Cs3FeO4 in Pnma, #62 by r2SCAN+U -> formation energy -1.51 eV per atom
BrCl2O3Y3 in Pmmn, #59 by r²SCAN -> formation energy -3.35 eV per atom
Cr2Li3MoO6 in C2/m, #12 by r2SCAN+rVV10 -> formation energy -2.29 eV per atom
NiIr2Zn5 in Pbam by r2SCAN+rVV10 -> formation energy -0.26 eV per atom
CuLaRaSe3 in Cmcm, #63 by r²SCAN -> formation energy -1.84 eV per atom
F9ThU in P422, #89 by r²SCAN -> formation energy -4.01 eV per atom
Yb2NiH in Cmcm by r²SCAN -> formation energy -0.38 eV per atom
lead sesquioxide in Pmn21, #31 by r2SCAN+rVV10 -> formation energy -1.08 eV per atom [expt.: Pb2O3 (P21/c): formation enthalpy = -491.7 kJ/mol (298 K)]
Co3Cu3O8 in P-4m2, #115 by r2SCAN+U -> formation energy -1.00 eV per atom
K2RuTaO6 in Fm-3m by r2SCAN+rVV10 -> formation energy -2.21 eV per atom
K2NaFeO2 in P4/nmm by r²SCAN -> formation energy -1.24 eV per atom
Al3Li2Pd4Rh in R-3m, #166, spin-paired calculation by r²SCAN -> formation energy -0.85 eV per atom
YNi2B2 in I4/mmm by r²SCAN -> formation energy -0.48 eV per atom
Cd2Cs5Tl11 in Amm2, #38 by r2SCAN+rVV10 -> formation energy -0.18 eV per atom
CoTi3 in Cmcm, #63 by GGA-PBE -> formation energy -0.20 eV per atom
spinel mercury chromium selenide by r2SCAN+rVV10 -> formation energy -0.70 eV per atom